DFT results

Crystal & Symmetry & Method & Result \\
\hline
tetragonal Ca₃Cu₂ & P4/mbm & DFT (r2SCAN) & elastic constant C11 51.3 GPa; elastic constant C12 23.8 GPa; elastic constant C13 27.3 GPa; elastic constant C33 45.7 GPa; elastic constant C44 18.3 GPa; elastic constant C66 12.1 GPa \\
monoclinic Pt₈Al₂Si & C2/m & DFT (r2SCAN) & elastic constant C46 25.6 GPa \\
triclinic C₁₃H₁₂N₂O & P-1 & r2SCAN+rVV10 & elastic constant C44 5.6 GPa; elastic constant C55 7.5 GPa; elastic constant C66 7.4 GPa; elastic constant C14 -0.7 GPa; elastic constant C15 0.4 GPa; elastic constant C16 -2.6 GPa \\
hexagonal Ta₄GeC₂P & P-6m2 & DFT (r2SCAN) & elastic constant C11 373 GPa; elastic constant C12 148 GPa; elastic constant C13 180 GPa; elastic constant C33 395 GPa; elastic constant C44 208 GPa \\
Sc4IrAg3 & R-3m & DFT (r2SCAN) & elastic constant C11 155 GPa; elastic constant C12 83.2 GPa; elastic constant C13 74.5 GPa; elastic constant C33 167 GPa; elastic constant C44 32.5 GPa; elastic constant C14 -4.6 GPa \\
triclinic barium pyroborate & P-1 & DFT (r2SCAN) & elastic constant C24 -5.2 GPa; elastic constant C25 -0.6 GPa; elastic constant C26 19.8 GPa; elastic constant C34 -25.8 GPa; elastic constant C35 7.7 GPa; elastic constant C36 6.3 GPa \\
cristobalite-like germanium diselenide & I-42d & r2SCAN+rVV10 & elastic constant C11 42.4 GPa; elastic constant C12 0.9 GPa; elastic constant C13 25.7 GPa; elastic constant C33 42.0 GPa; elastic constant C44 27.9 GPa; elastic constant C66 11.4 GPa \\
tetragonal UFeGa₅ & P4/mmm & DFT (r2SCAN) & elastic constant C11 181 GPa; elastic constant C12 32.9 GPa; elastic constant C13 60.9 GPa; elastic constant C33 177 GPa; elastic constant C44 71.6 GPa; elastic constant C66 58.5 GPa \\